DFT results

formula & space group & case & method & remark & result \\
\hline
Al$_{2}$O$_{3}$ & R3m & -2% biaxial strain in the (0001) plane & GGA-PBE & - & hole mass (harmonic mean over directions) 0.788 m_e; energy relative to the unstrained cell 13.45 meV/atom; mean in-plane stress, positive in tension -11.92 GPa \\
BaSrTi$_{2}$O$_{6}$ & Pmm2 & +1.6% uniaxial strain along [001] & GGA-PBEsol & doubtful & hole mass (harmonic mean over directions) 1.192 m_e \\
GeSiO$_{4}$ & P2$_{1}$ & at 2 GPa & r²SCAN & doubtful & hole mass (harmonic mean over directions) 3.360 m_e \\
rock-salt SrS & Fm-3m & at 6 GPa & TPSS & - & hole mass (harmonic mean over directions) 0.504 m_e \\
Li$_{2}$PdP$_{2}$O$_{7}$ & Imma & +0.75% uniaxial strain along [100] & GGA-PBE & doubtful & hole mass (harmonic mean over directions) 1.404 m_e \\
BaSrHf₂O₆ & P4/mmm & [110], [001] shear strain component = +3% & r²SCAN & doubtful & hole mass (harmonic mean over directions) 1.294 m_e \\
BaPbTi$_{2}$O$_{6}$ & Pmm2 & - & AM05 & doubtful: it relaxed to a cell whose proportions differ from the given one's by over 8% & hole mass (harmonic mean over directions) 1.188 m_e \\
SnPtS$_{4}$ & P3m1 & - & GLLB-SC & - & hole mass (harmonic mean over directions) 1.269 m_e \\
MgSnSi$_{2}$O$_{7}$ & C2 & - & r²SCAN & doubtful & hole mass (harmonic mean over directions) 2.540 m_e \\
aktashite (Cu$_{6}$Hg$_{3}$As$_{4}$S$_{12}$) & - & +0.5% uniaxial strain along [0001] & GGA-PBE & doubtful: the gap is so narrow that the bands may be inverted & hole mass (harmonic mean over directions) 0.207 m_e \\
rock-salt BaO & Fm$\bar{3}$m & - & DFT-LDA & - & hole mass (harmonic mean over directions) 0.933 m_e \\
BaSrCl$_{4}$ & P4/mmm & - & GGA-PBEsol & doubtful & hole mass (harmonic mean over directions) 1.058 m_e \\